First-principles data

At the HSE06 level, the Fe<sub>Ga</sub>-Be<sub>i</sub> associate in wurtzite gallium nitride (P6<sub>3</sub>mc) (charge +1, spin 2, about Cs symmetry, nucleus: Ga with 4 N at 1.92 to 1.96 Å, 3.15 Å from the atom with the most spin, mean of 2 alike) shows a quadrupole coupling eQVzz/h of ⁶⁹Ga of 7.19 MHz, a field-gradient asymmetry η of 0.76, a net spin on the atom (in its Voronoi cell) of 0.009 electrons, a net s spin on the atom (in its PAW sphere) of 0.002 electrons, a net p spin on the atom (in its PAW sphere) of 0.005 electrons and a net d spin on the atom (in its PAW sphere) of 0.003 electrons.

According to HSE06, the Li<sub>Ga</sub>-Zr<sub>Ga</sub> associate in beta-gallium oxide (C2/m) (charge +1, spin 1, on the Ga site with 4 O at a mean 1.84 Å and the Ga site with 6 O at a mean 2.00 Å, about C1 symmetry, nucleus: Ga with 6 O at 1.93 to 2.06 Å, 2.01 Å from the atom with the most spin) has a quadrupole coupling eQVzz/h of ⁶⁹Ga of 12.3 MHz, a field-gradient asymmetry η of 0.58, a net spin on the atom (in its Voronoi cell) of -0.007 electrons, a net s spin on the atom (in its PAW sphere) of -0.004 electrons and a net p spin on the atom (in its PAW sphere) of -0.007 electrons.